According to rev-vdW-DF2, AlCl₃ on Ir(111) bearing a (2×2) quarter layer of O at fcc sites (associative (non-dissociative) adsorption at 0.98 nm⁻²) has a shortest bond from adsorbate Al to surface O of 1.81 Å. At the r2SCAN+rVV10 level, AlMe2Cl adsorbed on AlN(0001), with OH on three in four of the top Al atoms and H2O on the rest (coverage 1.00 per nm², intact) (remark: the slab has an unscreened polarization field; the surface is metastable, as it has a lower form) shows a shortest bond from adsorbate Al to surface O of 1.87 Å, a length of the shortest O-H···Cl H-bond, measured from the surface H atom to the acceptor of 2.07 Å, a largest change in d(Al–Cl) from the free to the adsorbed molecule of 0.125 Å and a largest change in d(Al–C) from the free to the adsorbed molecule of 0.026 Å. At the r2SCAN+rVV10 level, AlEt3 adsorbed on amorphous Al2O3 with 7.2 OH per nm² (associative (non-dissociative) adsorption at 0.90 nm⁻²) (remark: one small patch, and a learned potential made the glass; the surface is metastable, as it has a lower form) shows a shortest bond from adsorbate Al to surface O of 1.89 Å and a largest change in d(Al–C) from the free to the adsorbed molecule of 0.059 Å. At the r2SCAN+rVV10 level, AlCl₃ on clean α-MoO₃(010) (associative (non-dissociative) adsorption at 0.77 nm⁻²) shows a shortest bond from adsorbate Al to surface O of 1.89 Å and a largest change in d(Al–Cl) from the free to the adsorbed molecule of 0.048 Å. At the r2SCAN+rVV10 level, AlMe3 adsorbed on bare rutile GeO2(110) (coverage 0.93 per nm², intact) (remark: the gap nearly closes, so it's sensitive to the cell and method; at best metastable, as a reacted form is lower in r2SCAN+rVV10) shows a shortest bond from adsorbate Al to surface O of 1.99 Å and a largest change in d(Al–C) from the free to the adsorbed molecule of 0.053 Å. According to r2SCAN+rVV10, AlMeCl2 adsorbed on hydroxylated anatase TiO2(001), with 4.7 terminal OH per nm² (coverage 0.78 per nm², intact) (remark: the real surface's reconstruction is left out) has a shortest bond from adsorbate Al to surface O of 1.84 Å, a length of the shortest O-H···Cl H-bond, measured from the surface H atom to the acceptor of 2.22 Å, a largest change in d(Al–Cl) from the free to the adsorbed molecule of 0.075 Å, a largest change in d(Al–C) from the free to the adsorbed molecule of 0.023 Å and a largest change in d(C–H) from the free to the adsorbed molecule of 0.007 Å.